compound  space group  case  method  remark  energy of another magnetic state above this one (with antiparallel moments) [eV]
Al  Fm$\bar{3}$m, #225  Mn–Mn solute pair (both atoms on Al lattice sites), 108-site supercell, 3.96 Å apart, on lattice sites 3.99 Å apart, sharing 4 host neighbours, parallel moments  DFT-r2SCAN  not checked against measurements  0.022